Calculated properties

r2SCAN meta-GGA predicts that an O atom (bonded to 2 In and 1 Ga; 2.45 Å from the defect) at an O vacancy holding one H (charge -1; as H on metal; the missing O was bonded to 2 In and 1 Ga; nearest metals In at 1.8 Å, In at 1.8 Å, Ga at 2.1 Å, In at 3.1 Å and Ga at 3.2 Å) in amorphous indium gallium zinc oxide with an atomic ratio of In:Ga:Zn = 4:2:3 (remark: not checked against measurements; a learned potential made the glass; it may ionize in a larger cell; metals trap two of the electrons, and in HSE06 such forms are almost never as stable as charge +1; without the cell's charged background, about 0.2 eV higher per unit of positive charge; with the core hole its sign may differ) has an initial-state contribution to the O 1s binding energy shift from the average over O atoms in the defect-free film of 0.09 eV and an initial-state O 1s core-level binding energy shift relative to the same atom in the defect-free structure of -0.17 eV.

HSE06 on r2SCAN geometries gives a Ga atom (bonded to 4 O; 2.77 Å from the defect) at an O vacancy holding two H (charge +2; as one H on metal and a hydroxyl; the missing O was bonded to 2 Ga and 1 Zn; nearest metals Ga at 1.8 Å, Ga at 1.9 Å, Zn at 2.6 Å, Ga at 2.9 Å and Ga at 3.7 Å) in amorphous indium gallium zinc oxide with an atomic ratio of In:Ga:Zn = 1:4:1 (remark: such values missed their lab check; a learned potential made the glass) a ⁷¹Ga C_Q of -19.2 MHz.

PBEsol on HSE06 geometries predicts that Sc on Hf's site next to W on Hf's site in HfZrO4 (Pc) (polar orthorhombic phase, Hf and Zr in alternate (001) planes, charge 0, spin 1/2, about C1 symmetry, nucleus: Zr with 7 O at 2.03 to 2.25 Å, 3.47 Å from the atom with the most spin) has a Voronoi spin population of the atom of 0.006 electrons.

HSE06 on r2SCAN geometries predicts that GaN (P63mc) with Bi on 6.25% of the N sites (2.7×10²¹ cm⁻³) (periodic array of neutral dopants, at the undoped r2SCAN lattice, no spin-orbit coupling) (remark: this method missed its lab check; other states lie between the host-like edges) has a theoretical E_g(doped) − E_g(undoped), taken between host-like band edges of 0.060 eV.

r2SCAN+rVV10//rev-vdW-DF2 gives atomic Mo adsorbed on Si-terminated Mo3Si(110) precovered with 5.9 F per nm² (1.35 nm² cell) (remark: the same calculation in rev-vdW-DF2 missed its lab check on clean surfaces) a formation energy with respect to Mo(s) of 1.31 eV and a ΔΔE_ads vs. clean surface (positive = weaker binding) of 0.05 eV.

ωB97M-V//ωB97X-D3(BJ) predicts that the gas-phase dissociation NbHEt4⁺ (rearranged) → NbEt4⁺ (rearranged) + H (remark: not checked against measurements) has a D(0 K) of 2.37 eV.

PBEsol on rescaled r2SCAN geometries gives a free-standing 0.42 nm thick (10-10) film of Ni2Al3 (P-3m1) (4 atomic layers, both faces Al-terminated, 300 K, current along [0001]) (remark: not checked against measurements; very sensitive to the Fermi level) a ballistic conductance per unit width for a Fermi level shift of -0.2 eV of 1.14 G₀/nm, a ballistic conductance per unit width for a Fermi level shift of -0.1 eV of 0.552 G₀/nm, a ballistic conductance per unit width for a Fermi level shift of +0.1 eV of 1.49 G₀/nm and a ballistic conductance per unit width for a Fermi level shift of +0.2 eV of 1.83 G₀/nm.

HSE06 hybrid DFT gives near-interface N vacancy in Si₃N₄/GaN(1-100) (distance into GaN from interface 2: 0.5 Å, first coordination shell of 3 Ga and 1 Si) (remark: one site in one model; this method missed its lab check) an ε(+1/0) − E_VBM, GaN of 2.41 eV, a distance below the GaN CBM of the Fermi level at which charge states +1 and 0 have equal formation energy of 0.80 eV, a (+1/0) charge transition level above the a-Si₃N₄ VBM of 1.40 eV, a separation between the amorphous Si₃N₄ conduction-band edge and the +1/0 trap level, E_C − E_t of 3.04 eV, an ε(0/-1) − E_VBM, GaN of 2.44 eV and a distance below the GaN CBM of the Fermi level at which charge states 0 and -1 have equal formation energy of 0.77 eV.

r2SCAN meta-GGA predicts that Pca21 HfO₂ with Se replacing 1.56% of the anions (σ = 0, Hf₃₂O₆₃Se supercell) (remark: not checked against measurements) has a mean optical dielectric constant of 4.84.

r2SCAN+rVV10 gives Pb_Ga in free-standing monolayer GaSe (remark: such values missed their lab check) a (+1/0) donor level above the valence band of 1.18 eV, a (+1/0) donor level below the conduction band of 1.41 eV, a (+1/0) transition level referenced to vacuum of -4.90 eV, a (0/-1) acceptor level above the valence band of 1.85 eV, a (0/-1) acceptor level below the conduction band of 0.74 eV and a (0/-1) transition level referenced to vacuum of -4.23 eV.

RPBE at r2SCAN's lattice predicts that the Oᵢ defect in MgO (Fm-3m, no. 225) (charge -2, Td symmetry, local vibrational mode: the only one, 3-fold degenerate) (remark: its lab check passed, but had no case like this) has a ν_harm of 825 cm^-1.

r2SCAN on HSE06 geometries gives the Ir_{Hf} defect in baddeleyite-type HfO₂ (charge -2, spin 1/2, about C1 symmetry, nucleus: O with 2 Hf at 1.94 to 1.95 Å, 2.96 Å from the atom with the most spin) (remark: this charge is never the stable one) a ¹⁷O quadrupole coupling constant of 1.17 MHz and a Voronoi spin population of the atom of 0.011 electrons.

rev-vdW-DF2 predicts that the transition state for diffusion of F into the Cu(111) surface (the most weakly bound atom of an adsorbed layer of 5.9 F atoms/nm² (3 per cell), with the others left on the surface, between its most stable site up to 2.15 Å deep and that 2.15 to 4.3 Å deep) (remark: the saddle leads to a state with a displaced host atom) has a vertical offset of F above the highest atoms of the clean substrate of -2.31 angstrom, a closest fluorine–copper contact distance of 2.00 angstrom, a nearest-neighbor F–F distance between this atom and the rest of the layer of 4.07 angstrom and an AIM atomic charge q_F of -0.74 e.

LAK on r2SCAN geometries predicts that a Ga atom (with a share of the trapped electrons; neighbours O at 1.87, 1.94, 1.95 and 2.03 Å; nearest metal Ga at 2.47 Å; 4.9 Å from the defect) at interstitial H (charge -1; as a hydroxyl; nearest metals Ga at 2.3 Å, Zn at 2.4 Å, Ga at 2.6 Å, Ga at 3.1 Å and Zn at 3.2 Å) in amorphous gallium zinc oxide with an atomic Ga:Zn ratio of 5:1 (remark: such values missed their lab check; a learned potential made the glass; metals trap two of the electrons; the sign means little, as η is near 1) has a ⁷¹Ga C_Q of 19.1 MHz and a η (EFG) of 0.88.

r2SCAN meta-GGA predicts that the Sb_{Zr} defect in monoclinic ZrO₂ (spin magnetic moments of 0 and 1 μB in charge states +1 and 0, respectively) (remark: one charge is never the lowest (negative U); the host also self-traps holes; such barriers missed their lab check, and real ones can be far lower) has a classical hole-capture energy barrier from the crossing of the configuration-coordinate curves, initial charge 0 of 0.61 eV and a Marcus barrier height for hole trapping at the defect with charge 0 of 0.48 eV.

DD-PBE0 on HSE06 geometries gives the Al_{Si}-Al_{Si} complex in 4H-SiC (4H polytype, charge 0, spin 1, on the quasi-cubic site of Si and the quasi-cubic site of Si, about Cs symmetry, nucleus: Al with 4 C at 1.96 to 2.00 Å, part of the defect, 1.99 Å from the atom with the most spin, mean of 2 alike) (remark: the ground state is unsure; probably depends on the cell's size; the isotropic part lacks core polarization) a ²⁷Al isotropic hyperfine coupling constant of -17.1 MHz and an axial part b of the aluminum-27 hyperfine interaction (A∥ = A_iso + 2b) of 2.87 MHz.

PBE0-D3(BJ)//ωB97X-D3(BJ) gives the gas-phase ion-pair formation e⁻ + Ti(NMe2)3(OSiH3) → Ti(NMe2)3⁺ + SiH3O⁻ + e⁻ (remark: not checked against measurements) a thermodynamic threshold energy at 0 K of 7.76 eV.

PBEsol ΔSCF on r2SCAN+rVV10 geometries gives an O atom (bonded to H and C, and to 2 Ta of the surface) of intact adsorbed EtOH on clean Ta(110) (coverage = 0.81/nm2) (remark: not checked against measurements; at best metastable, as a reacted form is lower) a core-level O 1s binding-energy shift (relative to O bonded to H and C in gaseous EtOH, after adding the adsorbate-free surface's work function) of -0.14 eV.

transition-state theory on PBEsol gives a single Co adatom at a densely packed step edge of Rh(100) (remark: the same calculation in r2SCAN+rVV10 missed its lab check on barriers) a terrace diffusion hop rate per path at 25 °C of 0.00080 s⁻¹, a terrace diffusion hop rate per path at 100 °C of 1.1 s⁻¹, a terrace diffusion hop rate per path at 250 °C of 4200 s⁻¹ and a terrace diffusion hop rate per path at 400 °C of 410000 s⁻¹.

PBEsol ΔSCF on HSE06 geometries gives a Si atom (bonded to 2 O at 1.57 to 1.61 Å, 1 H at 1.67 Å and 1 N at 1.68 Å; bonded to the added H; 1.5 Å into the amorphous SiO2 from the interface at the Si face (0001) of 4H-SiC) at an O vacancy with added H (charge +1; 0.8 Å into the amorphous SiO2 from the interface at the Si face (0001) of 4H-SiC) in a stack of nitrided SiO2 on the polar faces of 4H-SiC (remark: atoms' shifts narrowly missed their lab check; one small model of the interface; a lower structure may be missing; the frozen core made Si's shifts 12% too large in test molecules; includes this model's interface dipole) a Si 2p core-level shift relative to the mean binding energy inside defect-free 4H-SiC of 2.48 eV, an initial-state component of the Si 2p binding-energy shift, referenced to the average peak position inside pristine 4H-SiC of 1.86 eV and a Si 2p CLS, final-state part (ref. mean line inside defect-free 4H-SiC) of 0.62 eV.

r2SCAN meta-GGA gives an O atom (bonded to 1 Ga and 2 Zn; 3.47 Å from the defect) at interstitial H (charge -1; as a hydroxyl; nearest metals Ga at 2.5 Å, Ga at 2.6 Å, Zn at 2.6 Å, Zn at 2.9 Å and Zn at 3.4 Å) in amorphous Ga-Zn oxide (Ga:Zn = 1:1) (remark: such values missed their lab check; a learned potential made the glass; metals trap two of the electrons; includes a lasting rearrangement of the glass) a ¹⁷O NMR quadrupolar coupling parameter C_Q of 4.06 MHz and a η (EFG) of 0.85.

RPBE//rev-vdW-DF2 predicts that the reaction Si3H8* → SiH3SiH2SiH2* + H* on Si-terminated MnP-type RhSi(011) (axes b < a < c) precovered with 4.4 CH2CHCH2 per nm² (surface cell area 1.58 nm²) (remark: the layer rearranges into a higher form than its reference, and a lower one may exist) has an E_TS − E(gas-phase reactant) of 2.72 eV.

rev-vdW-DF2 predicts that the band of the Mo-C stretch of C bonded to three Mo and O (one mode per cell) at the reacting site after the step Ru(dmbd)(CO)3 → Ru(dmbd)(CO)2* + CO* (dmbd = 2,3-dimethylbutadiene) on clean Mo(110) (cell area 1.1 nm²) (remark: the product may have lower forms) has an avg. bond length (stretching bonds) of 2.167 angstrom.

PBE0-D3(BJ)//ωB97X-D3(BJ) gives the gas-phase dissociative electron attachment e⁻ + YCl2(NEt2) → YCl(NEt2)⁻ (rearranged) + Cl (remark: not checked against measurements) a thermodynamic threshold energy at 0 K of 4.45 eV.

PBEsol ΔSCF on r2SCAN geometries predicts that Ti on Hf's site next to a vacancy of Hf in HfSiO4 (I41/amd) (charge 0, atom: Hf with 7 O at 1.96 to 2.23 Å, 3.7 Å from the defect) (remark: such values missed their lab check, which had only other elements; the frozen core may make Hf's shifts 10 to 20% too large) has a Hf 4f binding energy shift with respect to the pristine bulk of -0.26 eV.

r2SCAN+rVV10 gives a slab model of the orthorhombic Pca21 HfO₂ (100) surface (free-standing, 6 cation layers) (Ps ∥ c, clean 1×2 surface supercell, 1 Ta_Hf and 1 N_O per 51 Å² cell, placed in the surface cation layer) (remark: not checked against measurements) a minimum Ta–N distance of 1.91 angstrom and a mean Δ(bond vector) far from dopants of 0.01 angstrom.

ωB97M-V/SMD//B3LYP-D4 gives hydrolysis of the In–N bond in the InN cluster model InF₂(H₂O)-NHIn(OH)₂(H₂O) by H2O in aqueous solution (microsolvated by 3 additional waters, hydrolysis in pure water) (remark: this method missed its lab check; the change with temperature is unreliable; the metal has fewer neighbors than in many solids, so may react far more easily than its film; the metal may hold too few waters; ωB97M-V's barriers on metals are below measured ones; forms with a further bridge, which can be much lower, were left out) a Gibbs free energy of activation ΔG‡ at 80 °C for the greatest climb from the reactants or any previously reached minimum of 69.7 kJ mol⁻¹, a common logarithm of the transition-state theory (TST) rate per bond per second in pure water at 80 °C of 2.6, a Gibbs free energy of activation ΔG‡ at 160 °C for the greatest climb from the reactants or any previously reached minimum of 71.3 kJ mol⁻¹ and a common logarithm of the transition-state theory (TST) rate per bond per second in pure water at 160 °C of 4.4.

HSE06 hybrid DFT predicts that interstitial Fe in diamond-cubic Ge (Fd-3m) (at the measured lattice, charge +1, spin 3/2, about C3v symmetry, nucleus: Ge with 4 Ge at 2.43 to 2.44 Å, 4.99 Å from the atom with the most spin) (remark: the isotropic part lacks core polarization) has an isotropic component of the germanium-73 hyperfine tensor of -2.29 MHz and a b(⁷³Ge) (hyperfine tensor with A∥ = a + 2b) of -0.33 MHz.

HSE06 hybrid DFT predicts that the C_{Al} defect in wurtzite AlN (P6₃mc, no. 186) (μ_tot(q = -1) = 0 μB, μ_tot(q = -2) = 1 μB, q = -1 in a metastable atomic configuration) (remark: it has rearranged away from the named sites; one charge is never the lowest (negative U); such energies were too low in their lab check) has an optical ionization energy (vertical) for electron detrapping from charge -2 of 2.12 eV and a vertical photoluminescence energy for hole capture at charge -2 of 3.47 eV.

harmonic transition-state theory on rev-vdW-DF2 predicts that the reaction Al(CH₃)₃F* → Al(CH₃)₂F* + CH₃* on Al-terminated D0₂₃-ZrAl₃(110) (remark: this method missed its lab check on barriers; no saddle was found on the path) has a log10 k_fwd (s⁻¹) at 200 °C of 10.3, a log10 k_fwd (s⁻¹) at 300 °C of 10.9, a log10 k_fwd (s⁻¹) at 400 °C of 11.3 and a lg(k_rev/s⁻¹) at 300 °C, site-normalised, unit coverages of 6.7.

RPBE gives NbN (Fm-3m, no. 225) (relaxed (110)[1-10] shear, constant hydrostatic P = 4 GPa, stress and strain measured from the pressurized state) (remark: not checked against measurements; in r2SCAN the structure is unstable, or nearly so, even before it's strained; earlier instabilities weren't tested) a theoretical shear strength at the first true-stress peak of 24.2 GPa and an engineering shear strain γ_m corresponding to the stress maximum of 17.5 %.

r2SCAN+rVV10 gives the ligand transfer F* + AlCl(CH3)2 → Cl* + AlF(CH3)2, which hands Cl to a top Sn atom (originally bonded to 5 O and 1 F) on fluorinated rutile SnO₂(110) (9.3 F/nm²) (1.29 nm² surface cell) (remark: a structure isn't fully relaxed; its electronic state is in doubt; other bonds change too; sensitive to the slab's thickness; the saddle covers only part of the step) a ZPE correction to E_TS (referenced to separated reactants) of 0.00 eV.